Calculated properties

When Pt substituting for Li in ferroelectric lithium metaniobate is calculated with DFT (r2SCAN), the minimum Pt–O interatomic distance in charge state +5 is 1.92 Å, the off-center displacement of Pt (charge state +5) is 0.20 Å, the minimum Pt–O interatomic distance in charge state +4 is 1.97 Å, the off-center displacement of Pt (charge state +4) is 0.19 Å, the minimum Pt–O interatomic distance in charge state +3 is 2.01 Å and the off-center displacement of Pt (charge state +3) is 0.21 Å.